- ε-dititanium nitride (space group P4_2/mnm), neutral H interstitial (H(i)), 24 atoms/cell: GGA-PBEsol largest shift of a host atom 0.020 Å
- TiSi2O6 (space group C222), neutral F interstitial (F(i)), 36 atoms/cell: GGA-PBE largest shift of a host atom 0.570 Å
- Al4Sb3As (space group P-43m), neutral As interstitial, 32-atom cell: GGA-PBEsol largest shift of a host atom 1.290 Å
- rock-salt InN (space group Fm-3m), neutral C interstitial, 32-atom cell: GGA-PBEsol largest shift of a host atom 0.648 Å
- cubic CsHgCl3, neutral interstitial Cs (Cs(i)), 40 atoms/cell: GGA-PBEsol largest shift of a host atom 1.573 Å
- C49 HfSi2 (space group Cmcm), neutral C interstitial, 30-atom cell: GGA-PBEsol largest shift of a host atom 0.268 Å
- TaAsO5 (space group P4/nmm), neutral interstitial Ta (Ta(i)), 28 atoms/cell: GGA-PBE largest shift of a host atom 1.222 Å
- NaH6Al3Se2O14 (space group R-3m), neutral interstitial Se (Se(i)), 26 atoms/cell: GGA-PBEsol largest shift of a host atom 1.379 Å
- LaCeCl6 (space group P-6), neutral interstitial La (La(i)), 24 atoms/cell: GGA-PBEsol largest shift of a host atom 0.393 Å
- Li2CuSb (space group F-43m), neutral O interstitial, 32-atom cell: GGA-PBEsol largest shift of a host atom 0.483 Å
- NiCu2Al4 (space group R3m), neutral Ni antisite on the Al site (Ni(Al)) (site 3 of 4), 28 atoms/cell: GGA-PBE largest shift of a host atom 0.099 Å
- thallium arsenic selenide (space group R3m), neutral interstitial As (As(i)), 28 atoms/cell: r²SCAN largest shift of a host atom 1.218 Å